Simulation summary

B at the symmetric (11-23)[1-100] tilt GB in Ru (hcp), GB solute coverage = 1.21 atoms nm⁻²
functional: RPBE
remark: the same calculation in r2SCAN missed its lab check
lowest segregation energy E_seg,min with respect to the most stable solute site in bulk Ru (negative if bound): -1.94 eV